DFT results

a-In–Ga–Zn–O with cation ratio In:Ga:Zn = 2:3:1, In atom (neighbours O at 2.11, 2.22, 2.27 and 2.42 Å; nearest metal Zn at 3.22 Å; 2.07 Å from the defect) with the most spin in its sphere at an O vacancy holding one H (charge 0; as H on metal; the missing O was bonded to 1 In, 1 Ga and 1 Zn; nearest metals Ga at 1.9 Å, Zn at 2.0 Å, In at 2.1 Å, In at 3.2 Å and In at 3.2 Å) | HSE06 on r²SCAN geometries (remark: a learned potential made the glass; it may ionize in a larger cell; this form is never the stable one in HSE06) | s-projected atomic spin population (PAW sphere): 0.281 electrons | spin-up minus spin-down p occupancy of the atom's PAW sphere: 0.068 electrons | d contribution to the atomic spin moment inside the PAW sphere: 0.001 electrons
glassy InGaZnO$_4$, Zn atom (neighbours O at 1.93, 2.04 and 2.04 Å; H at 1.69 Å; nearest metal Zn at 2.70 Å; 1.69 Å from the defect) at an O vacancy holding one H (charge 0; as H on metal; the missing O was bonded to 1 Ga and 3 Zn; nearest metals Zn at 1.7 Å, Zn at 1.9 Å, Ga at 2.1 Å, Zn at 2.2 Å and In at 3.4 Å) | LAK on r²SCAN geometries (remark: a learned potential made the glass; it may ionize in a larger cell; this form is never the stable one in HSE06) | s-projected atomic spin population (PAW sphere): -0.005 electrons | spin-up minus spin-down p occupancy of the atom's PAW sphere: 0.014 electrons | d contribution to the atomic spin moment inside the PAW sphere: 0.028 electrons